[TiO(C₂H₃NO₂)(OH)₂]2− in water, distorted square pyramidal, singlet, ligand bound by 1 O on N and 1 carbonyl O; ligand, in any protonation state: acetohydroxamate / B3LYP-D4/C-PCM with no outer waters / bond length from Ti to the ligand's O on N: 1.989 Å / bond length between Ti and the ligand's carbonyl O: 2.074 angstrom / Ti–O_oxo distance: 1.700 angstrom / shortest Ti–O(hydroxide) distance: 1.932 angstrom / longest Ti–O(hydroxo) distance: 1.950 angstrom